Computed values

According to vdW-DF-C09, ZrMoSi(010) (Pnma) (5.2 Å thin film) (remark: doubtful: it includes the strain energy of another functional's geometry) has a surface energy of 3.0 J/m2. According to BLYP, the (10-10) surface of Cs2Sb2Al2O7 (P-3m1) (9.9 Å film) (remark: doubtful: it includes the strain energy of another functional's geometry) has a surface energy of 0.9 J/m2. According to hybrid DFT (HSE06), Au5Cu4Ga2(001) (C2/m) (9.6 Å thin film) (remark: doubtful: it includes the strain energy of another functional's geometry) has a surface energy of 0.9 J/m2. At the HISS level, the (010) surface of Cd5SSeTe3 (Cm) (6.7 Å film) (remark: doubtful: it includes the strain energy of another functional's geometry) shows a surface energy of 0.3 J/m2. At the HSE12 level, Sc4Zn(101) (I4/mmm) (12.7 Å thin film) (remark: doubtful: it includes the strain energy of another functional's geometry) shows a surface energy of 1.5 J/m2. At the DFT-PBEsol level, the (100) surface of Y2Rh2Zn (C2/c) (9.5 Å film) shows a surface energy of 1.5 J/m2. According to DFT (r2SCAN), SrMgNiGa(11-20) (R3m) (4.2 Å thin film) has a surface energy of 0.9 J/m2. According to hybrid DFT (HSE06), ScNiGa2(001) (Cmcm) (6.4 Å thin film) (remark: doubtful: it includes the strain energy of another functional's geometry) has a surface energy of 1.9 J/m2. According to DFT (r2SCAN), the (110) surface of LiAlO2 (I41/amd) (6.9 Å film) has a surface energy of 2.3 J/m2. According to r2SCAN+D3(BJ)-ATM, BaAgF5(010) (P-1) (13.5 Å thin film) (remark: doubtful: it includes the strain energy of another functional's geometry) has a surface energy of 0.5 J/m2. According to DFT-PBEsol, WPt4Cu3(100) (I4/mmm) (7.8 Å thin film) has a surface energy of 2.4 J/m2. At the DFT-PBEsol level, ordered Cd0.8Hg0.2Te(010) (Cm) (9.2 Å thin film) shows a surface energy of 0.2 J/m2. At the PET-MAD-S 1.6 (machine-learned potential) level, the (001) face of marrite (AgPbAsS3) (7.2 Å thin film) shows a surface energy of 0.3 J/m2. At the DFT-PBEsol level, TaW6(10-10) (R-3) (3.4 Å thin film) shows a surface energy of 3.7 J/m2. At the DFT-PBEsol level, the (0001) surface of La2O3 (R-3c) (5.1 Å film) shows a surface energy of 0.9 J/m2. At the DFT-PBEsol level, the (11-20) surface of PtAu2 (P-3m1) (7.1 Å film) shows a surface energy of 1.6 J/m2. According to HISS+SOC, MgSe2(100) (C2/m) (9.2 Å thin film) (remark: doubtful: it includes the strain energy of another functional's geometry) has a surface energy of 0.3 J/m2. According to DFT-PBEsol, ScTa2Ga4(101) (I4/mmm) (8.4 Å thin film) has a surface energy of 1.8 J/m2. At the AM05 level, WNi2(10-10) (P6/mmm) (7.0 Å thin film) shows a surface energy of 3.3 J/m2. At the hybrid DFT (HSE06) level, IrPdCuGa(110) (F-43m) (8.4 Å thin film) (remark: doubtful: it includes the strain energy of another functional's geometry) shows a surface energy of 1.7 J/m2. At the hybrid DFT (HSE06) level, YLuO3(0001) (R-3) (19.8 Å thin film) shows a surface energy of 1.5 J/m2. According to DFT (r2SCAN), CdZn2Te3(010) (Imm2) (6.6 Å thin film) has a surface energy of 0.3 J/m2. According to HSE03, Mg6RhBi2(10-10) (P-62m) (7.0 Å thin film) (remark: doubtful: it includes the strain energy of another functional's geometry) has a surface energy of 0.5 J/m2. At the DFT-PBEsol level, TiCuAl2(11-20) (R-3m) (4.2 Å thin film) shows a surface energy of 1.5 J/m2.